Calculated properties

Q: What does DFT (PBEsol) give for Ba3O2S in I4/mmm?
A: The atomic volume is 25.5 A^3/atom.